Simulation summary

r²SCAN+U predicts that Sr4Fe2WMoO12 (space group P-1) has an energy above the ground-state hull of 1 meV atom⁻¹ and a ρ of 6.23 g/cm3.
r2SCAN predicts that barium molybdenum nitride (Ba2Mo2N5) (space group C2/m) has a PDOS(E_F) of barium 5d orbitals per eV per atom of Ba of 0.019, a PDOS(E_F) of molybdenum 4d orbitals per eV per atom of Mo of 0.36 and a PDOS(E_F) of nitrogen 2p orbitals per eV per atom of N of 0.045.
r2SCAN predicts that FeSbSe (space group P21/c) has an energy separation ΔE to the next valence band of 0.00 eV.
r2SCAN predicts that the Y-Pt-Au compound Y3Pt2Au (space group Cmmm) has a bandwidth of hyperbolic dispersion of 0.00 eV and a mean imaginary dielectric constant ε₂ due to interband transitions at wavelengths of 800 to 2500 nm of 11.
r2SCAN predicts that the Sr-Ag-In-Ga compound SrAg2InGa (space group Imm2) has a minimum silver–gallium bond distance d_min of 2.56 Å, a minimum indium–gallium bond distance d_min of 2.74 Å and a minimum strontium–silver bond distance d_min of 3.46 Å.
r²SCAN+rVV10 predicts that scandium telluride (Sc3Te4) (space group R3m) has a reflectance at a wavelength of 450 nm of 38 %, a reflectance at a wavelength of 550 nm of 37 %, a reflectance at a wavelength of 633 nm of 34 % and a reflectance at a wavelength of 650 nm of 34 %.
r2SCAN predicts that sodium lithium tin oxide (Na3LiSn2O6) (space group C2/m) has a m*_h,a of 3.4 m₀, a hole effective mass along the b axis of 3.8 m₀ and a hole effective mass perpendicular to the ab plane of 22 m₀.
r2SCAN gives Ti10Ge6C (space group P-31m) an imaginary part of the dielectric constant due to interband transitions at 0.5 eV of 61, an imaginary part of the dielectric constant due to interband transitions at 0.75 eV of 33, an imaginary part of the dielectric constant due to interband transitions at 1 eV of 22, an imaginary part of the dielectric constant due to interband transitions at 1.25 eV of 21, an imaginary part of the dielectric constant due to interband transitions at 1.5 eV of 24 and an imaginary part of the dielectric constant due to interband transitions at 2 eV of 18.
r2SCAN predicts that Zr4PtAu (space group P4/mcc) has a bulk modulus B_0 of 135 GPa.
r2SCAN gives Li5Hg4Pb (space group P4/mmm) a volume-specific absorption cross-section σ_abs/V of a small sphere in H₂O (400–700 nm) of 12 μm²/μm³ and a volume-specific absorption cross-section σ_abs/V of a small sphere in H₂O (700–1350 nm) of 1.8 μm²/μm³.
r2SCAN predicts that the La-Ni-Rh-Zn compound LaNiRhZn (space group R3m) has a DOS(E_F) of 0.62 per eV per atom.
r2SCAN gives CaRh2Ge2 (space group I4/mmm) a real part of the dielectric function at 633 nm of 0.31 and an ε″(633 nm) of 17.
r²SCAN+U gives barium terbium manganese oxide (BaTbMn2O6) (space group Cmmm) a ρ of 7.20 g/cm3.
r2SCAN predicts that Li4InRh3O8 (space group R-3m) has a principal component of the electric field gradient at the indium site of 4.17 ×10²¹ V/m², an electric field gradient asymmetry η at the indium nucleus of 0.00, an In quadrupolar coupling magnitude of 77.9 MHz, a highest zero-field quadrupole resonance frequency of the In nuclei of 13.0 MHz, a principal component of the electric field gradient at the rhodium site of 2.49 ×10²¹ V/m² and an electric field gradient asymmetry η at the rhodium nucleus of 0.51.
r²SCAN+rVV10 predicts that C13H7Cl2F4Hg2NO2 (space group P21) has a mean Bader atomic volume of fluorine of 15.6 Å^3.
r2SCAN predicts that Ni4Rh3Ir2 (space group C2/m) has a DOS(E_F) of 1.13 per eV per atom.
r2SCAN gives Y4GeSe3 (space group I4/mmm) a principal component of the electric field gradient at the germanium site of -2.91 ×10²¹ V/m², an electric field gradient asymmetry η at the germanium nucleus of 0.00, a Ge quadrupolar coupling magnitude of 13.8 MHz and a highest zero-field quadrupole resonance frequency of the Ge nuclei of 2.30 MHz.
r2SCAN predicts that Cu6CoGeS8 (space group F-43m) has a number of electrons in occupied 3d states per Cu atom of 9.6, a band center ε_3d − E_F of occupied Cu states of -2.43 eV, a number of electrons in occupied 3d states per Co atom of 7.5, a band center ε_3d − E_F of occupied Co states of -2.70 eV, a number of electrons in occupied 4s states per Ge atom of 1.2 and a band center ε_4s − E_F of occupied Ge states of -10.67 eV.
r²SCAN+rVV10 gives RbNa2Tl3Cl6 (space group C2/m) a calculated electronic band gap of 3.56 eV.
r2SCAN gives LaPdZn4 (space group Pmma) a mean net atomic charge of La from Bader analysis of 1.40 e, a mean net atomic charge of Pd from Bader analysis of -0.93 e and a mean net atomic charge of Zn from Bader analysis of -0.12 e.
r²SCAN+U predicts that bismuth nickel plutonium oxide (BiNiPuO6) (space group P-31c) has a number of electrons in occupied 6d states per Pu atom of 1.6, a Pu 6d-band center vs. VBM (occupied states) of -4.37 eV, a number of electrons in occupied 5f states per Pu atom of 4.7, a Pu 5f-band center vs. VBM (occupied states) of -2.58 eV, a number of electrons in occupied 2p states per O atom of 4.7 and an O 2p-band center vs. VBM (occupied states) of -3.05 eV.
r2SCAN predicts that sodium yttrium scandium sulfide (Na3YSc2S6) (space group C2/m) has an electron effective mass of 0.73 m₀.
r2SCAN gives SrAg2AuIn (space group Imm2) a single-crystal elastic constant C44 of 21.2 GPa, a single-crystal elastic constant C55 of 20.7 GPa and a single-crystal elastic constant C66 of 18.1 GPa.
r2SCAN predicts that LiBC (space group P63/mmc) has an electron eff. mass (ab plane) of 0.32 m₀ and an effective electron mass in the c direction of 0.19 m₀.